Computed values

Compound, System, Method, Remark, Result
a-Al2O3 with an OH site density of 7.2 sites/nm², "reaction CHO2* + H* → H2 + CO2* at a full inhibitor layer of HCOOH (bound by HCOOH + OH* → CHO2* + H2O; 4.5 per nm²), surface cell area 1.11 nm²", transition-state theory on HSE06-D3(BJ)//r2SCAN+rVV10, r2SCAN+rVV10 missed its lab check on layers' densities and losses; one patch of a glass that a learned potential made; the initial surface has a lower form; the slab has a lower form; with estimated vibrations, log10 of the forward rate constant in s⁻¹ at 250 °C -6.2
bilayer of WSSe (Se-W-S from the bottom) on MoSSe (S-Mo-Se from the bottom) in AbA BcB stacking, "stacking listed bottom to top, anions in uppercase, layers strained to a common in-plane lattice constant", optB86b-vdW, not checked against measurements, VB edge position relative to E_vac on the upper side -5.918 eV; conduction band minimum relative to the top vacuum level -4.597 eV
perovskite BaTiO3:Ca (1 Ca_Ba per 8 f.u.), "stress-free, space group Cm, pseudocubic axes a ≤ b ≤ c", GGA-PBEsol, "the same calculation in r2SCAN+rVV10 missed its lab check; functionals give different space groups; the cell is polar, so this may be a frozen ferroelectric's response", "ω_soft (E ∥ a) 79 1/cm; ω_soft (E ∥ b) 79 1/cm; soft-mode frequency ωs in the c direction 79 1/cm; soft-mode fraction of the ionic dielectric tensor component ε_ion,aa 0.10; proportion of the ionic dielectric response along b arising from the soft phonon 0.10; soft-mode fraction of the ionic dielectric constant along c 0.21"
ZnO, "N on the O site complexed with an O-site vacancy (N_O–V_O), charge 0, spin 1/2, about Cs symmetry, nucleus: Zn with 1 N at 1.87 Å and 2 O at 1.96 Å, 3.39 Å from the atom with the most spin", HSE, this charge is never the stable one; the isotropic part lacks core polarization, ⁶⁷Zn isotropic hyperfine interaction A_iso -20.4 MHz; ⁶⁷Zn dipolar hyperfine coupling T (A∥ = a_iso + 2T) 3.57 MHz
heavily scandium-doped In2O3 (Ia-3) with 6.25% indium-site substitution (1.9×10²¹ cm⁻³), "ordered array of neutral impurities, 6 nearest-neighbor O, pure host's r2SCAN lattice, local symmetry 2, spin-orbit coupling neglected", r²SCAN, "not checked against measurements; another form is close in energy, and other methods may prefer it", "v_doped/v_undoped (conduction band velocity, supercell folding corrected, at the filling level for one electron per dopant) 0.97; unfolded conduction-band spectral weight at the Fermi level expected for one electron per dopant 95 %; Sc contribution to the conduction band at the energy reached by filling it with one electron per dopant 1.4 %; contribution of the replaced host atom to the conduction band before doping, at the Fermi level for one electron per dopant 3.4 %"
Pt segregant at the N-terminated Cu(111)/TiN(111) coincidence interface, "solute replacing the most open Cu atom, one per 0.66 nm², 4:3 surface-cell coincidence, 30° rotation, strain on TiN -2.4% and -2.4%", r²SCAN, "not checked against measurements; an idealized interface, with no sites tried inside the TiN", E_seg relative to a substitutional site in bulk Cu (negative if bound) 0.01 eV
amorphous SiO2 with 4.1 OH per nm², "reaction O-[C3H9Si]* + Ru(EtCp)2 → O-Ru(EtCp)* + [C3H9Si]EtCp (Ru(EtCp)2 = bis(ethylcyclopentadienyl)ruthenium) at a full inhibitor layer of hexamethyldisilazane (bound by SiMe3(NHSiMe3) + H* → SiC3H9* + SiC3H11N; 2.8 per nm²), less one molecule per cell,, 1.45 nm² cell", HSE06-D3(BJ)//r2SCAN+rVV10, not checked against measurements; one patch of a glass that a learned potential made; the slab has a lower form, adsorbed-product state energy with respect to the isolated reactants 2.95 eV
the gas-phase reaction MoCpEt(CO)3 → MoCpH(CO)3 + C2H4, -, ωB97M-V//PBE0-D3(BJ), not checked against measurements, "enthalpy of activation at 298 K (one step) 203.9 kJ/mol; GTS − G_reactants at 298 K and 1 bar, single step 202 kJ/mol; GTS − G_reactants at 500 K and 1 bar, single step 200 kJ/mol; GTS − G_reactants at 700 K and 1 bar, single step 198 kJ/mol"
amorphous In-Zn oxide (In:Zn = 1:5), "Zn atom (neighbours O at 1.87, 1.91, 1.98 and 2.01 Å; nearest metal Zn at 2.77 Å; 3.29 Å from the defect) at interstitial H (charge 0; as H on metal; nearest metals Zn at 1.7 Å, Zn at 1.8 Å, Zn at 2.1 Å, Zn at 3.0 Å and Zn at 3.1 Å)", HSE06 on r2SCAN geometries, a learned potential made the glass; the structure isn't a minimum in HSE06; this form is never the stable one in HSE06, s-orbital spin population in the atom's PAW sphere -0.002 electrons; p-projected spin density integrated over the atomic PAW sphere -0.001 electrons; d-orbital spin population in the atom's PAW sphere 0.006 electrons
TiF4 + SiH(CH3)3 → TiHF3 + SiF(CH3)3 (gas-phase ligand exchange), -, PBE0-D3(BJ)//ωB97X-D3(BJ), not checked against measurements, 298 K reaction enthalpy 47.6 kJ/mol
gaseous CBrI, name: bromoiodomethylene, CCSD(T)//ωB97X-D3(BJ), not checked against measurements, EA_vert 1.70 eV; AEA 2.07 eV; first VDE of the corresponding monoanion 2.23 eV
"Si(100)-(2×1), with one H on each dimer atom", "etch step (*Ge)(*Si)(*SiH)SiF + HF(g) + H2O(g) → (*Ge)(*Si)SiF2 + *SiH2 + H2O(g) (HF breaking the Si-Si dimer bond, with H2O as the proton's relay; Ge in place of one of the site's Si neighbours), 1.18 nm² cell", HSE06-D3(BJ)//r2SCAN+rVV10, r2SCAN+rVV10 missed its lab check on barriers, E(TS) − E(adsorbed state) 1.07 eV; transition-state energy relative to the separated reactants 0.34 eV; reverse barrier from the adsorbed products 1.92 eV